Formula  Method  Shortest bond from adsorbate Al to surface Al [Å]  Shortest bond from adsorbate N to surface Al [Å]  Al-N bond length within the adsorbate [Å]  Longest C-N bond length within the adsorbate [Å]  Al-Cl bond length within the adsorbate [Å]
surface-bound Al(N(CH3)2)2Cl on Ni2Al3(10-11) with aluminum termination  rev-vdW-DF2  2.54  2.03  2.00  1.49  2.18